First-principles data

| Formula | Space group | Case | Theory | Remark | ³³S HFC tensor principal component (smallest in magnitude) [MHz] | Principal component of A(³³S) with the second-largest magnitude [MHz] | Largest-magnitude principal value of the ³³S hyperfine tensor [MHz] |
|---|---|---|---|---|---|---|---|
| m-HfO2 | - | calcium on the hafnium site adjacent to sulfur on the oxygen site, charge +1, spin 1/2, on the O site with 3 Hf at a mean 2.08 Å, about C1 symmetry, nucleus: S with 1 O at 1.64 Å, 2 Hf at 2.50 to 2.60 Å and 1 Ca at 2.68 Å, part of the defect and with the most spin | HSE06 | this charge is never the stable one; the isotropic part lacks core polarization | 122 | 129 | 282 |
| beta-Ga2O3 | C2/m | iron on the gallium site adjacent to sulfur on the oxygen site, charge 0, spin 5/2, on the O site with 3 Ga at a mean 1.91 Å and the Ga site with 6 O at a mean 2.00 Å, about C1 symmetry, nucleus: S with 2 Ga at 2.18 to 2.28 Å and 1 Fe at 2.31 Å, part of the defect, 2.31 Å from the atom with the most spin | HSE06 | the isotropic part lacks core polarization | 3.84 | 4.53 | 11.8 |
| 4H-SiC | P63mc | S on C's site next to interstitial O, 4H polytype, charge +1, spin 1/2, on the quasi-cubic site of C, about C1 symmetry, nucleus: S with 4 Si at 2.17 to 2.30 Å, part of the defect, 5.59 Å from the atom with the most spin | HSE06 | this charge is never the stable one; the isotropic part lacks core polarization | 0.42 | 0.43 | 0.84 |